α-As$_2$Se$_3$, point defect $\mathrm{Ta_{i}}$
functional: r2SCAN+rVV10 with HSE06 band edges
remark: a lower state may be missing; spin-orbit coupling matters here, and is left out; less sure for a partly filled d or f shell; a charge may not be stable; an unsure finite-size correction
transition level above valence band (+4/+1): 0.27 eV
transition level below conduction band (+4/+1): 1.73 eV

clean Pt(111) surface
functional: PBEsol on r2SCAN+rVV10 geometries
work function: 5.84 eV

RuAl (space group #221), point defect $\mathrm{Ru_{i}}$, Ru-Ru dumbbell on Ru's site, oriented about ⟨010⟩
functional: RPBE + dilute-defect thermodynamics with r2SCAN vibrations
remark: not checked against measurements; uses lower magnetic states in which it wasn't relaxed
log10 of the equilibrium concentration per lattice site at 400 °C (stoichiometric crystal): -35.1
log10 of the equilibrium concentration per lattice site at 400 °C (0.2 at.% excess Al): -37.5
log10 of the equilibrium concentration per lattice site at 400 °C (0.2 at.% excess Ru): -32.8

amorphous In-Ga-Zn oxide (In:Ga:Zn = 5:1:6), O atom (neighbours Zn at 1.95 Å (which has 4 O), Zn at 1.95 Å (4 O), In at 2.12 Å (5 O), Zn at 2.14 Å (5 O)), defect-free, quenched sample 4, 1 eV broadening, energy scale calibrated to ZnO's measured peak
functional: LAK with a full core hole on r2SCAN geometries
remark: such values missed their lab check; a learned potential made the glass
onset of the O K-edge absorption (where the cross-section reaches 0.25 Mb): 531.55 eV
centroid of the O K-edge absorption (over 528 to 548 eV): 538.79 eV
peak energy of the O K-edge absorption (1st of 3 peaks): 534.3 eV
peak energy of the O K-edge absorption (2nd of 3 peaks): 538.6 eV
peak energy of the O K-edge absorption (3rd of 3 peaks): 543.5 eV

hcp Sr (space group P63/mmc)
functional: PBEsol + Boltzmann transport with electron-phonon scattering
remark: the same calculation in r2SCAN missed its lab check on Hall coefficients for a constant mean free path; may not be converged
ordinary weak-field Hall coefficient at 295 K (negative if electron-like) (field along a): 17.9 ×10⁻¹⁰ m³/C
ordinary weak-field Hall coefficient at 295 K (negative if electron-like) (field along c): 34.5 ×10⁻¹⁰ m³/C
ordinary weak-field Hall coefficient at 295 K (negative if electron-like) (averaged over directions): 23.4 ×10⁻¹⁰ m³/C
phonon-limited Hall mobility at 295 K (from the means over directions): 86 cm²/(V s)

ferroelectric LiTaO3 (space group R3c), interstitial W, with the pure elements as reservoirs
functional: DFT-HSE06
remark: a lower state may be missing; an unsure finite-size correction; the guest may have taken a host atom's site; a hybrid suits this metal reservoir poorly; not checked against measurements
formation energy with Fermi level in mid gap: -1.59 eV
most stable charge with Fermi level in mid gap: 6 e
formation energy with Fermi level at valence band top (charge +6): -18.05 eV

an O vacancy near the interface of amorphous HfO2 on amorphous InGa3Zn2O8, 0.1 Å into the amorphous HfO2 from interface 2
functional: HISS
remark: one site in one model; one charge is only metastable; the defect moves or rebonds away from this site; a lower structure may be missing; the same calculation in HSE06 missed its lab check
transition level above valence band of amorphous InGa3Zn2O8 (+2/+1): 5.04 eV
transition level above valence band of amorphous InGa3Zn2O8 (+2/0): 4.14 eV

HfO2 (space group Pca21), vacancy of O, charge -1, spin 1/2, on the O site with 4 Hf at a mean 2.18 Å, about C1 symmetry, nucleus: Hf with 7 O at 2.03 to 2.26 Å, 5.86 Å from the atom with the most spin
functional: DFT-HSE06
remark: hardly checked against measurements for such a metal; the electron may be partly the host's own; the orbital term is left out, and may be large; the isotropic part lacks core polarization
isotropic ¹⁷⁷Hf hyperfine coupling a: 10.2 MHz
axial ¹⁷⁷Hf hyperfine coupling b (A∥ = a + 2b): 0.40 MHz

gas-phase DI channel e⁻ + SnCl$_3$(OAc) → 2e⁻ + SnCl$_2$(OAc)⁺ + Cl
functional: B2GP-PLYP-D3(BJ)//ωB97X-D3(BJ)
remark: not checked against measurements
thermochemical threshold energy at 0 K: 11.10 eV

gas-phase dissociative ionization e⁻ + MoCl2(OEt) → MoCl2 + OEt⁺ (rearranged) + 2 e⁻
functional: ωB97M-V//ωB97X-D3(BJ)
remark: not checked against measurements
thermochemical threshold energy at 0 K: 10.09 eV

amorphous indium gallium oxide with an atomic In:Ga ratio of 1:1, O atom (bonded to 2 In and 1 Ga; 3.09 Å from the defect) at an O vacancy holding one H (charge -1; as H on metal; the missing O was bonded to 2 In and 1 Ga; nearest metals Ga at 1.7 Å, In at 2.3 Å, In at 2.4 Å, Ga at 3.1 Å and In at 3.2 Å)
functional: DFT-r2SCAN
remark: not checked against measurements; a learned potential made the glass; metals trap two of the electrons, and in HSE06 such forms are almost never as stable as charge +1; without the cell's charged background, about 0.2 eV higher per unit of positive charge; with the core hole its sign may differ
initial-state O 1s binding-energy shift (relative to its element's mean in the defect-free film): -0.59 eV
initial-state O 1s binding-energy shift (relative to the same atom without the defect): -0.35 eV

clean W(110) surface, surface W atom (bonded to H and 10 W; level with the adsorbate-free surface's top heavy atom; one of 2 alike) beside reacted SiH(NMe2)3 (split into C6H18N3Si (on W) and H (on W)), coverage 0.88 per nm²
functional: r2SCAN ΔSCF on r2SCAN+rVV10 geometries
remark: its lab check passed, but had no case like this; other products may be lower
core-level W 4f7/2 binding energy (from the Fermi level, calibrated to one measured line): 31.15 eV
core-level W 4f7/2 binding-energy shift (relative to the substrate's own line): -0.24 eV
initial-state part of the W 4f7/2 shift (relative to the substrate's own line): -0.12 eV
final-state (screening) part of the W 4f7/2 shift (relative to the substrate's own line): -0.12 eV

Sn-doped antipolar o-ZrO$_2$ (Pbca) with Sn on 3.12% of cation sites and 1.56% of O sites vacant without charge compensation, stress-free, one quasi-random Zr31SnO63 cell
functional: DFT (LDA)
remark: not checked against measurements
calculated band gap (counting any defect levels): 2.45 eV

amorphous phase of In-Ga-Zn-O with 3:2:1 cation stoichiometry, O atom (bonded to 4 In; 3.59 Å from the defect) at interstitial H (charge -1; as a hydroxyl; nearest metals Ga at 2.4 Å, In at 2.8 Å, In at 2.9 Å, In at 3.1 Å and Ga at 3.1 Å)
functional: DFT-r2SCAN
remark: not checked against measurements; a learned potential made the glass; metals trap two of the electrons, and in HSE06 such forms are almost never as stable as charge +1; includes a lasting rearrangement of the glass; without the cell's charged background, about 0.2 eV higher per unit of positive charge; with the core hole its sign may differ
initial-state O 1s binding-energy shift (relative to its element's mean in the defect-free film): 0.32 eV
initial-state O 1s binding-energy shift (relative to the same atom without the defect): -0.21 eV

zinc-blende InAs (space group F-43m), Zr on In's site, charge +1, no free-carrier scattering, 1e20 defects/cm³
functional: r2SCAN + T-matrix and Boltzmann transport
remark: this method missed its lab check on dopants that give free carriers; the defect's scattering is probably a little low; the host's gap nearly or wholly closes in this functional
lattice thermal conductivity at 300 K (free paths limited by boundaries to 20 nm): 2.83 W/(m K)
lattice thermal conductivity at 300 K (free paths limited by boundaries to 100 nm): 5.69 W/(m K)
lattice thermal conductivity at 300 K (free paths limited by boundaries to 1000 nm): 10.5 W/(m K)

β-Si$_3$N$_4$(0001) covered with NH$_2$ (6.0 nm⁻²) and NH (6.0 nm⁻²), band of the rock of NH2 bonded to Hf and Si (mixed with the twist of NH2 bonded to Hf and Si; one mode per cell) at the reacting site after the step N-H* + Hf(OMe)4 → N-Hf(OMe)3* + MeOH, 1.5 nm² cell
functional: DFT-PBEsol
remark: not checked against measurements; the product may have lower forms; less sure, as it couples to atoms that were held
infrared intensity (per cell, field normal to the surface): 27 km/mol

baddeleyite (ZrO$_2$), point defect $\mathrm{Zn_{Zr}}$, in its lowest form at each charge
functional: DFT-r2SCAN
remark: not checked against measurements
relaxation volume (charge -2, Fermi level at the valence band top): 2.8 Å³
relaxation volume (charge -2, Fermi level at the conduction band bottom): 2.6 Å³
slope of the formation energy with tensile biaxial strain in the (001) plane (charge -2, Fermi level at the valence band top): -48 meV/%
slope of the formation energy with tensile strain under uniaxial stress along [100] (charge -2, Fermi level at the valence band top): -81 meV/%

gas-phase oxygen transfer MoO2(acac)2 + CO → MoO(acac)2 + CO2, acac: acetylacetonate
functional: transition-state theory with Eckart tunneling on r2SCAN-D4//ωB97X-D3(BJ)
remark: the same calculation in ωB97M-V missed its lab check on rates; spin-contaminated
log10 of the rate constant in cm³ molecule⁻¹ s⁻¹ (100 °C, high-pressure limit): -25.6
log10 of the rate constant in cm³ molecule⁻¹ s⁻¹ (200 °C, high-pressure limit): -23.1
log10 of the rate constant in cm³ molecule⁻¹ s⁻¹ (300 °C, high-pressure limit): -21.4
log10 of the rate constant in cm³ molecule⁻¹ s⁻¹ (400 °C, high-pressure limit): -20.2

otherwise H-covered Si(001)-(2×1) with an in-plane strain of +3.0%, reaction Cl* + H* → HCl(g) (recombinative desorption) at the two atoms of one dimer (Si-Cl and Si-H), 2.51 nm² cell
functional: HSE06-D3(BJ)//r2SCAN+rVV10
remark: not checked against measurements
reaction energy (to the separated products): 2.95 eV
reaction energy (to the adsorbed products, before desorption): 2.65 eV
desorption energy of the gaseous product: 0.30 eV

Ru atom dissolved interstitially in amorphous Al$_3$O$_3$N, charge 0, mean over cells' lowest sites
functional: DFT-r2SCAN
remark: a learned potential made the glass
Bader charge of Ru: -0.27 e
net spin moment: 0 μB

bare (111)-oriented Cu$_2$O surface, ordered monolayer of the alcohol C4H10O (R-OH → RO* + H*, R = butyl, H* on a surface anion), 3.23 molecules per nm², 1 per cell
functional: r2SCAN+rVV10 on rev-vdW-DF2 geometries
remark: this kind of calculation missed its lab check; such changes were mostly too negative; a non-stoichiometric surface may be more stable; protons moved, so the layer isn't quite the equation's product; includes a rearrangement of the surface
change in work function on coating (the step in the vacuum level, with no band bending): -1.93 eV

Mo$_3$Al (space group #223), Mo randomly substituted for Al, 6.2 per 100 lattice sites, or 25% of the Al sites
functional: DFT-PBEsol
density of states at the Fermi level: 0.55 states/(eV atom)

alpha-quartz SiO2 (space group P3221), vacancy of O next to a vacancy of O, charge -1, spin 1/2, about C2 symmetry, nucleus: O with 2 Si at 1.59 to 1.68 Å, 1.68 Å from the atom with the most spin, mean of 2 alike
functional: PBEsol on HSE06 geometries
isotropic ¹⁷O hyperfine coupling a: 3.27 MHz
axial ¹⁷O hyperfine coupling b (A∥ = a + 2b): -1.07 MHz
quadrupole coupling eQVzz/h of ¹⁷O: -5.34 MHz
net spin on the atom (in its Voronoi cell): 0.022 electrons

CCCC(ads) → CCC(ads) + C(ads) on Si-terminated NiSi$_2$(111)
functional: harmonic transition-state theory on r2SCAN+rVV10//rev-vdW-DF2
remark: the same calculation in rev-vdW-DF2 missed its lab check on barriers; the surface itself rearranges; a much lower path may exist
log10 of the forward rate constant in s⁻¹ (200 °C): -11.9
log10 of the forward rate constant in s⁻¹ (300 °C): -7.4
log10 of the forward rate constant in s⁻¹ (400 °C): -4.3